Computed values

According to PBE, TiNbCo₆ [P4/mmm] (+2% [001] uniaxial strain, lateral dimensions fixed) has a near-Fermi-level density of states (DOS, window half-width ≈ 0.2 eV) of 1.147 states/eV per atom.
According to revPBE+D3(BJ), Mg₂Pb [Fm3̄m] has a near-Fermi-level density of states (DOS, window half-width ≈ 0.2 eV) of 0.116 states/eV per atom.
At the r2SCAN+D3(BJ) level, MoNbSe2Te2 [P3m1] shows a near-Fermi-level density of states (DOS, window half-width ≈ 0.2 eV) of 0.525 states/eV per atom.
According to LDA, HfNb4C2N3 [R3m] has a near-Fermi-level density of states (DOS, window half-width ≈ 0.2 eV) of 0.392 states/eV per atom.
According to WC, FeMnCdPb [P4mm] (at 4.5 GPa) has a near-Fermi-level density of states (DOS, window half-width ≈ 0.2 eV) of 0.868 states/eV per atom, a mean Fermi velocity ⟨vF⟩ of 2.743 10⁵ m/s, a spin polarisation near the Fermi level of -55.81 % and a maximum spin magnetic moment on a single atom of 3.418 μ_B.
At the PBE level, SiNbN2 [I41/amd] shows a near-Fermi-level density of states (DOS, window half-width ≈ 0.2 eV) of 0.439 states/eV per atom.
According to PBEsol, Pd₂Ge [P6₃/mmc] has a near-Fermi-level density of states (DOS, window half-width ≈ 0.2 eV) of 0.509 states/eV per atom.
At the PBE level, In₂AuSn [P3̄m1] shows a near-Fermi-level density of states (DOS, window half-width ≈ 0.2 eV) of 0.456 states/eV per atom and a mean Fermi velocity ⟨vF⟩ of 9.194 10⁵ m/s.
At the PBEsol level, BaFe₂HfO₆ [R32] shows a near-Fermi-level density of states (DOS, window half-width ≈ 0.2 eV) of 0.448 states/eV per atom, a spin polarisation near the Fermi level of -60.71 % and a maximum spin magnetic moment on a single atom of 2.654 μ_B.
According to SCAN, Ti2YScO6 [P3m1] (at 3 GPa) has a near-Fermi-level density of states (DOS, window half-width ≈ 0.2 eV) of 0.369 states/eV per atom, a spin polarisation near the Fermi level of 100 % and a maximum spin magnetic moment on a single atom of 0.951 μ_B.
At the LAK level, SnTiN2 [R-3m] shows a near-Fermi-level density of states (DOS, window half-width ≈ 0.2 eV) of 0.152 states/eV per atom and a mean Fermi velocity ⟨vF⟩ of 2.920 10⁵ m/s.
According to r2SCAN, RuCoPtSi6 [Imm2] (remark: doubtful: it relaxed to a cell whose proportions differ from the given one's by over 8%) has a near-Fermi-level density of states (DOS, window half-width ≈ 0.2 eV) of 0.182 states/eV per atom.
At the r2SCAN level, hcp La [P6₃/mmc] shows a near-Fermi-level density of states (DOS, window half-width ≈ 0.2 eV) of 1.911 states/eV per atom and a mean Fermi velocity ⟨vF⟩ of 3.551 10⁵ m/s.
At the PBE level, BaNi₂As₂ [I4/mmm] (fixed BaMo₂As₂ cell) shows a near-Fermi-level density of states (DOS, window half-width ≈ 0.2 eV) of 0.929 states/eV per atom.
According to PBE, KYZn₂Sb₂ [Pmm2] (P = 3 GPa) (remark: doubtful) has a near-Fermi-level density of states (DOS, window half-width ≈ 0.2 eV) of 0.406 states/eV per atom.
According to PBE, CrMoN₂ [P3̄m1] has a near-Fermi-level density of states (DOS, window half-width ≈ 0.2 eV) of 0.684 states/eV per atom and a mean Fermi velocity ⟨vF⟩ of 4.359 10⁵ m/s.
At the PBE level, a sheet of Ti2S2SeTe (remark: doubtful) shows a near-Fermi-level density of states (DOS, window half-width ≈ 0.2 eV) of 0.319 states/eV per atom.
According to WC, InGa₃N₂As₂ [Pm] (uniaxial strain ε = +0.5% along [010]) has a near-Fermi-level density of states (DOS, window half-width ≈ 0.2 eV) of 0.123 states/eV per atom, a strain energy of 0.159 meV per atom and a stress along the uniaxial loading direction (positive for tension) of 0.506 GPa.
At the rev-vdW-DF2 level, ZrTiIr₄ [F4̄3m] shows a near-Fermi-level density of states (DOS, window half-width ≈ 0.2 eV) of 1.077 states/eV per atom.
At the optB86b-vdW level, TiNb₂TaC₄ [P2/m] ((010)-plane biaxial strain: +1.6%, cell clamped out of plane) shows a near-Fermi-level density of states (DOS, window half-width ≈ 0.2 eV) of 0.360 states/eV per atom.
At the PBEsol level, B2 ZrRu [Pm-3m] shows a near-Fermi-level density of states (DOS, window half-width ≈ 0.2 eV) of 0.307 states/eV per atom and a mean Fermi velocity ⟨vF⟩ of 6.949 10⁵ m/s.
At the rev-vdW-DF2 level, IrPt₃Ge₂Si₂ [Pm] shows a near-Fermi-level density of states (DOS, window half-width ≈ 0.2 eV) of 0.283 states/eV per atom.
At the PBE level, WMoN₂ [Pmm2] (-3.6% [001] uniaxial strain, lateral dimensions fixed) shows a near-Fermi-level density of states (DOS, window half-width ≈ 0.2 eV) of 0.489 states/eV per atom and a mean Fermi velocity ⟨vF⟩ of 5.756 10⁵ m/s.
According to PBEsol, Co₅Ge₂Si₃ [P4/mmm] (P = 6 GPa) has a near-Fermi-level density of states (DOS, window half-width ≈ 0.2 eV) of 0.632 states/eV per atom, a spin polarisation near the Fermi level of -26.24 % and a maximum spin magnetic moment on a single atom of 0.520 μ_B.